{"formula": "ZrSSe/GaSe van der Waals bilayer in AbbA CaB stacking, upper ZrSSe layer with Se facing GaSe, S facing vacuum and Zr in between", "case": "anion positions in capital letters, lowest plane first, strained to remove the lattice mismatch", "xc": "HSE06-D3(BJ) on r2SCAN+rVV10 geometries", "remark": "not checked against measurements; sensitive to the layer spacing, which this method didn't relax", "energy relative to AbbA BcA stacking [meV per unit cell]": 17.14}
{"formula": "bilayer of SnSSe (S-Sn-Se from the bottom) on GaSe in AbbA AbC stacking", "case": "anion positions in capital letters, lowest plane first, strained to remove the lattice mismatch", "xc": "r2SCAN+rVV10", "remark": "not checked against measurements", "energy relative to AbbA BcA stacking [meV per unit cell]": 75.97, "interlayer spacing between the facing atomic planes [Å]": 3.858, "electrostatic potential step (vacuum above minus below) [mV]": 280.1}